Calculations on the reaction Nb-O + HF → Nb-F + H-O of one molecule with one Nb-O bond in non-crystalline Nb2O5 (at one 3.99 Å bond picked for a low transition state, with the attacked Nb bonded to 6 O, and the leaving O to 2 Nb at angles of 55° and 167° to the bond) with r²SCAN+rVV10 (remark: this method missed its lab check on reaction energies; a learned potential made the glass; other bonds change too; the search is unsure in glasses with a metal; the molecule falls apart with no barrier; the attacked bond doesn't fully break; counted from a lower form of the glass) yield a ΔE_rxn (vs. free molecule + empty glass, negative = favourable) of -1.52 eV.
With r2SCAN, we obtain for a Zn atom (bonded to 5 O; to 4 O without the defect; 2.72 Å from the defect) at interstitial H (charge -1; as a hydroxyl; nearest metals Zn at 2.4 Å, Ga at 2.5 Å, Ga at 2.6 Å, Zn at 2.7 Å and Ga at 3.0 Å) in Ga-Zn-O in the amorphous phase (Ga:Zn at. ratio 1:1) (remark: such values missed their lab check; a learned potential made the glass; metals trap two of the electrons; includes a lasting rearrangement of the glass; the sign means little, as η is near 1) a zinc-67 quadrupolar coupling C_Q of -7.4 MHz and an asymmetry parameter η of the electric field gradient tensor of 0.95.